crystal; symmetry; theory; result
Cs4RbPu3O12; I4/mmm; r2SCAN; volume 18 Å³ per atom
Sr2Pd3Ga5; Ibam; r2SCAN; "interband ε2 (3 eV) 6.9; interband ε2 (5 eV) 5.8"